First-principles data

According to rev-vdW-DF2, the reaction Co(acac)2(g) + 2 SiH3N(CH3)2(g) → CoSi2(s) + 4 C2H2(g) + 2 HCN(g) + 4 CO(g) + 11 H2(g) (acac: acetylacetonate) (remark: this method missed its lab check, putting depositions too far uphill) has an electronic reaction energy of 19.02 eV, a reaction free energy with each gas at 1 bar (200 °C) of 4.58 eV, a reaction free energy with each gas at 1 bar (300 °C) of 2.11 eV and a reaction free energy with each gas at 1 bar (400 °C) of -0.38 eV.